compound	case	functional	shortest C–C bond [Å]	maximum bond distance r$_{max}$(C–C) [Å]	C–Y bond length [Å]	vertical offset Δz from the highest non-H atom of the pre-adsorption surface [Å]
low-cristobalite SiO$_2$ (101) facet terminated by single silanols at 4.9/nm²	C atom (bonded to 3 C and Y; one of 3 alike) of intact adsorbed Y(MeCp)3, surface coverage 0.61 nm⁻²	r2SCAN+rVV10	1.41	1.50	2.77	3.3